Calculated properties

According to PBEsol (partly with r2SCAN force constants) + T-matrix, a Ni(Ge) center in zincblende GeSi (F-43m) (ordered model, charge q = 0) (remark: not checked against measurements; rough, as its electronic state depends on the k-points; the real, disordered material conducts heat much less well; the force constants are rough) has a resonant phonon-scattering frequency of 1.3 THz. At the r2SCAN + T-matrix level, interstitial H in zinc-blende AlP (F-43m) (charge +1) (remark: not checked against measurements; the defect's scattering is probably a little low; a weak resonance can come from the cell's size; rough, as an atom is too loosely held to be harmonic) shows a resonant phonon-scattering frequency of 1.4 THz. According to HSE06 (partly with r2SCAN force constants) + T-matrix, a H(P) center in zincblende indium(III) phosphide (F-43m) (neutral, H relaxed off-center, resembling a vacancy-interstitial pair) (remark: not checked against measurements) has a resonant phonon-scattering frequency of 3.1 THz. At the r2SCAN + T-matrix level, a P(O) center in wurtzite beryllia (P63mc) (in the q = -1 charge state) (remark: not checked against measurements; the defect's scattering is probably a little low; a weak resonance can come from the cell's size; the change in the bonds probably reaches beyond the atoms calculated) shows a resonant phonon-scattering frequency of 7.4 THz. At the r2SCAN + T-matrix level, F on N's site in BN (F-43m) (neutral) (remark: not checked against measurements; rough, as a distortion around the defect is nearly unstable) shows a resonant phonon-scattering frequency of 5.0 THz. According to PBEsol (partly with r2SCAN force constants) + T-matrix, a H(As) center in zincblende gallium(III) arsenide (q = -2, H displaced from the lattice site on relaxation, similar to a vacancy–interstitial complex) (remark: not checked against measurements; the defect's scattering is probably a little low; a weak resonance can come from the cell's size; from a small supercell, whose images affect the defect strongly; rough, as an atom is too loosely held to be harmonic; rough, as it relaxed to another structure than r2SCAN's; that move may be an artifact of one k-point; rough, as its distortion may be an artifact of one k-point) has a resonant phonon-scattering frequency of 0.74 THz. At the r2SCAN + T-matrix level, a Hg(Ga) center in α-gallium(III) nitride (in the q = -1 charge state) (remark: not checked against measurements; the defect's scattering is probably a little low; a weak resonance can come from the cell's size) shows a resonant phonon-scattering frequency of 2.0 THz. At the HSE06 (partly with r2SCAN force constants) + T-matrix level, Nb on Si's site in 3C-SiC (F-43m) (charge +1) (remark: not checked against measurements; the defect's scattering is probably a little low; a weak resonance can come from the cell's size; from a small supercell, whose images affect the defect strongly) shows a resonant phonon-scattering frequency of 5.1 THz. According to PBEsol (partly with r2SCAN force constants) + T-matrix, Sc on C's site in C (Fd-3m) (charge -1) (remark: not checked against measurements; from a small supercell, whose images affect the defect strongly) has a resonant phonon-scattering frequency of 4.5 THz. According to PBEsol (partly with r2SCAN force constants) + T-matrix, As on Mg's site in MgO (Fm-3m) (charge +1) (remark: not checked against measurements; the defect's scattering is probably a little low; a weak resonance can come from the cell's size) has a resonant phonon-scattering frequency of 4.7 THz. According to r2SCAN + T-matrix, a Sb(Ga) center in β-gallia (octahedral Ga site, neutral charge state) (remark: not checked against measurements) has a resonant phonon-scattering frequency of 1.5 THz. At the PBEsol (partly with r2SCAN force constants) + T-matrix level, V_N in β-trisilicon tetranitride (P63/m) (N 2c site on the threefold axis, +1 charge state) (remark: not checked against measurements; the defect's scattering is probably a little low; a weak resonance can come from the cell's size; this method makes the pure crystal's conductivity far too high; a lower structure may have been missed; this charge state may not be the stable one) shows a resonant phonon-scattering frequency of 4.4 THz. At the r2SCAN + T-matrix level, Y on Si's site in diamond cubic Si (Fd-3m) (charge -1, Y relaxed off the site) (remark: not checked against measurements; rough, as an atom is too loosely held to be harmonic) shows a resonant phonon-scattering frequency of 1.0 THz. According to r2SCAN + T-matrix, V_Al in wurtzite aluminium nitride (P63mc) (in the q = -3 charge state) (remark: not checked against measurements; the defect's scattering is probably a little low; a weak resonance can come from the cell's size; a lower structure may have been missed; this charge state may not be the stable one) has a resonant phonon-scattering frequency of 4.0 THz. According to PBEsol (partly with r2SCAN force constants) + T-matrix, a Zr(Al) center in zincblende aluminium arsenide (F-43m) (in the q = +1 charge state) (remark: not checked against measurements; the defect's scattering is probably a little low; a weak resonance can come from the cell's size) has a resonant phonon-scattering frequency of 1.7 THz. At the r2SCAN + T-matrix level, a Be(Ge) center in diamond-cubic germanium (in the q = -2 charge state) (remark: not checked against measurements) shows a resonant phonon-scattering frequency of 3.7 THz. According to PBEsol (partly with r2SCAN force constants) + T-matrix, an In(Ge) center in argutite (germanium oxide) (in the q = -1 charge state) (remark: not checked against measurements; the defect's scattering is probably a little low; a weak resonance can come from the cell's size) has a resonant phonon-scattering frequency of 3.0 THz. According to r2SCAN + T-matrix, a Cu(i) center in wurtzite zinc(II) oxide (in the q = +1 charge state) (remark: not checked against measurements; the defect's scattering is probably a little low; a weak resonance can come from the cell's size) has a resonant phonon-scattering frequency of 1.6 THz. According to PBEsol (partly with r2SCAN force constants) + T-matrix, a Mo(B) center in zincblende boron monophosphide (F-43m) (charge state +1, 2 unpaired electrons) (remark: not checked against measurements; leaves out scattering by the defect's spin or reorientation; from a small supercell, whose images affect the defect strongly) has a resonant phonon-scattering frequency of 2.8 THz. According to HSE06 (partly with r2SCAN force constants) + T-matrix, a H(i) center in cubic aluminium antimonide (in the q = -1 charge state) (remark: not checked against measurements; the defect's scattering is probably a little low; a weak resonance can come from the cell's size; rough, as an atom is too loosely held to be harmonic) has a resonant phonon-scattering frequency of 1.3 THz. At the PBEsol (partly with r2SCAN force constants) + T-matrix level, a W(B) center in c-boron monoarsenide (q = -1, W displaced from the lattice site on relaxation, similar to a vacancy–interstitial complex) (remark: not checked against measurements; rough, as its electronic state depends on the k-points; sensitive to a small gap between the defect's levels) shows a resonant phonon-scattering frequency of 1.8 THz. At the HSE06 (partly with r2SCAN force constants) + T-matrix level, Gd on Al's site in alpha-Al2O3 (R-3c) (neutral) (remark: not checked against measurements) shows a resonant phonon-scattering frequency of 2.9 THz. At the r2SCAN + T-matrix level, Mg on In's site in wurtzite InN (P63mc) (charge -1) (remark: not checked against measurements; the defect's scattering is probably a little low; a weak resonance can come from the cell's size) shows a resonant phonon-scattering frequency of 5.0 THz. At the r2SCAN + T-matrix level, an Al(Ga) center in zincblende gallium(III) antimonide (F-43m) (zero net charge) (remark: not checked against measurements) shows a resonant phonon-scattering frequency of 2.6 THz.